Simulation summary

Within r²SCAN+rVV10, La2IrCl (space group R-3m, No. 166) is found to have a reflectance dip wavelength of 570 nm and a reflectivity at the bottom of the spectral dip of 19 %. Within r²SCAN+U, MgCo2V2O8 (space group C2/m, No. 12) is found to have a bulk modulus B_0 of 134 GPa. Within r2SCAN meta-GGA, NpIn7 (space group Fm-3m) is found to have a distance between nearest indium atoms of 3.32 Å and a first-neighbor distance r(Np–In) of 3.32 Å. Within r2SCAN meta-GGA, GaZrTe (space group P4/nmm, No. 129) is found to have a bulk modulus B_0 of 88 GPa. Cs2BiPaO6 (space group Fm-3m, No. 225) was studied in r2SCAN meta-GGA, where its first-neighbor distance r(Bi–O) equals 2.17 Å, its first-neighbor distance r(Pa–O) equals 2.19 Å and its first-neighbor distance r(Cs–O) equals 3.08 Å. Within r²SCAN+U, CoScO3 perovskite is found to have a calculated energy gap of 2.1 eV. Within r2SCAN meta-GGA, La5Au3 (space group P6_3/mcm, No. 193) is found to have an imaginary dielectric function ε_2 (interband only) at 0.5 eV of 93, an imaginary dielectric function ε_2 (interband only) at 0.75 eV of 63, an imaginary dielectric function ε_2 (interband only) at 1 eV of 46, an imaginary dielectric function ε_2 (interband only) at 1.25 eV of 33, an imaginary dielectric function ε_2 (interband only) at 1.5 eV of 30 and an imaginary dielectric function ε_2 (interband only) at 2 eV of 15. Within r²SCAN+U, Cs2LiVF6 (space group C2/m, No. 12) is found to have an electric field gradient V_zz at Cs of 3.75 ×10²¹ V/m², an asymmetry parameter of the electric field gradient at Cs of 0.30, a Cs NQCC (absolute value) of 0.311 MHz, a highest pure quadrupole resonance frequency of cesium of 0.066 MHz, an electric field gradient V_zz at Li of 0.116 ×10²¹ V/m² and an asymmetry parameter of the electric field gradient at Li of 0.35. Within r2SCAN meta-GGA, La3AuC (space group P2_1/m, No. 11) is found to have an imaginary dielectric function ε_2 (interband only) at 3 eV of 9.4 and an imaginary dielectric function ε_2 (interband only) at 5 eV of 5.9. Within r2SCAN meta-GGA, Y6Rh5Pt (space group Cmmm, No. 65) is found to have an enthalpy of formation of -0.9 eV/atom. Within r2SCAN meta-GGA, Sc2RhPtIn4 (space group Amm2, No. 38) is found to have a hyperbolic window width of 0.00 eV and an interband ε_2 averaged over 800–2500 nm of 31. Within r²SCAN+U+rVV10, Tl2MnAuBr6 (space group P1, No. 1) is found to have a μ_0M of 0.16 T.